Calculated properties

According to PET-OMat-S (machine-learned potential), orthorhombic Co2Pt3PdSi3 (space group Amm2) (remark: without LO-TO splitting) has a highest zone-center phonon of 417 cm-1.